First-principles data

| Formula | Space group | System | Theory | Remark | Result |
|---|---|---|---|---|---|
| ZrBi2SrO6 | No. 146 | germanium at the bismuth position (site 2 of 2), site fraction 1/8 | r2SCAN | - | net spin magnetisation per cell 1 Bohr magnetons; largest single-site spin moment (m_max) 0.137 Bohr magnetons |
| Zn2Ca2Sr5Ba3 | No. 44 | - | rev-vdW-DF2 | doubtful: it includes the strain energy of another functional's geometry | mixing energy relative to Ba4CaZn and Sr4CaZn in the P4/mmm structure -4.864 meV atom⁻¹ |